Computed values

With PBEsol, we obtain for the (11-20) surface of MgBe2Zn2S5 (R3m) (5.5 Å film) an electron affinity of 3.76 eV. Calculations on RbScHgBr6(11-20) (P312, #149) (3.5-Å-thick slab) with HSE06 yield an electron affinity of 3.27 eV. With PBEsol, we obtain for orthorhombic CsO4I(001) (14.4-Å-thick slab) an electron affinity of 4.67 eV. With r2SCAN, we obtain for MgCdSSe(110) (P4/mmm, #123) (16.3-Å-thick slab) an electron affinity of 4.66 eV. Calculations on a nanosheet of PbSnS2 (P2_1/c, #14) (1 layer thick) with BEEF-vdW yield an electron affinity of 3.16 eV. With LDA, we obtain for a nanosheet of PbCdBr2I2 (C2/m, #12) (layer count 2) an electron affinity of 4.20 eV. With PBEsol, we obtain for copper(II) hexafluorozirconate(001) (C2/m, #12) (4.1-Å-thick slab) an electron affinity of 8.05 eV. Calculations on a nanosheet of Tl2HfSe3 (P2_1/m, #11) (1 layer thick) with optB88-vdW yield an electron affinity of 3.38 eV. With HSE06, we obtain for Pb3Sn2S3Se2(110) (I4mm, #107) (8.9-Å-thick slab) an electron affinity of 3.32 eV. With r2SCAN, we obtain for Na2ZnSiSe4(100) (I-4, #82) (10.0-Å-thick slab) an electron affinity of 3.21 eV. With LDA, we obtain for a sheet of SnTe (Pnma) (3 layers) an electron affinity of 3.94 eV. As measured, SnTe (cubic, Fm-3m) has an electron affinity of 4.5 eV (298 K). With r2SCAN, we obtain for the (100) surface of Cu2SiSSe2 (Cmc21) (17.0 Å film) an electron affinity of 3.61 eV. With r²SCAN+rVV10, we obtain for Ag2GeTe3(010) (Cc, #9) (20.0-Å-thick slab) an electron affinity of 4.74 eV. With r²SCAN-L, we obtain for CsGaCl3(010) (P-1, #2) (19.9-Å-thick slab) an electron affinity of 1.85 eV. Calculations on a nanosheet of AgGaP2S6 (C2, #5) (layer count 2) with LDA yield an electron affinity of 4.76 eV. Calculations on NaAlSe2(010) (C2/c, #15) (8.8-Å-thick slab) with r2SCAN yield an electron affinity of 2.69 eV.